First-principles data

crystal, space group, system, method, average electron effective mass [m_e]
ordered MoS1.5Te0.5, "P3m1, no. 156", "biaxial ε∥ = -1.5%, (0001) plane", r2SCAN+D3(BJ), 0.61